Calculated properties

Calculations on MgY$_{3}$N [Pm-3m] ((001)-plane biaxial strain: +3%, cell clamped out of plane) with PET-OMAD-S (machine-learned potential) yield a strain energy E$_{s}$ of 20.07 meV atom⁻¹ and an average in-plane stress (tensile positive) of 4.508 GPa.

With DFT-PBEsol, we obtain for BaAu$_{2}$SiS$_{3}$Se [P1] (remark: without LO-TO splitting) a highest-frequency Γ mode without LO–TO splitting of 493 cm-1.

Calculations on ordered ZrNiGe$_{0.5}$Si$_{0.5}$ [P4mm] with MACE-MPA-0 (machine-learned potential) yield an elastic constant C$_{44}$ of 87.74 GPa, a ν$_{VRH}$ of 0.271, a longitudinal acoustic velocity (polycrystalline average) of 6.132 km s⁻¹, a polycrystalline transverse sound velocity of 3.439 km s⁻¹ and a Debye temperature from elastic constants of 455.2 K.

With BEEF-vdW, we obtain for ordered InP$_{0.8}$Sb$_{0.2}$ [I-4m2] (under biaxial strain of -2% in the (001) plane) a strain energy E$_{s}$ of 5.531 meV atom⁻¹ and an average in-plane stress (tensile positive) of -1.568 GPa.